Simulation summary

We ran MACE-MPA-0 (machine-learned potential) on NbAl5 [R32] and found that its volume is 15.8 Å3/atom. When C4H11NO2Se [Pmn21] is calculated with rVV10, the bulk modulus K is 14 GPa. We ran SevenNet-l3i5 (machine-learned potential) on MoV11 [Immm] (under uniaxial strain of +1.5% in the [010] direction) and found that its energy difference ΔE with respect to the unstrained lattice is 1.443 meV atom⁻¹ and its longitudinal stress in uniaxial tension (+) or compression (−) is 2.232 GPa. When MoPbF6 [P312] is calculated with PBEsol+SOC, the magnetic moment per atom is 0.25 μ_B/atom. When FeAu9Zn2 [P4/mmm] is calculated with PBEsol, the electronic density of states near the Fermi level (within about 0.4 eV) is 0.621 states/eV per atom, the spin polarization ratio near the Fermi energy is -44.84 % and the maximum site-projected spin moment is 3.036 Bohr magnetons. We ran LDA (VWN) on AgEu [Pnma] and found that its computed VBM–CBM gap is 0.00 eV. We ran HSE06 on Zn2CrS4 [P1] (remark: not the ground state) and found that its computed VBM–CBM gap is 1.08 eV. We ran r2SCAN+D3(BJ) on C16H11ClO [P1] and found that its maximum first-shell O–neighbour separation r_max is 1.226 Å.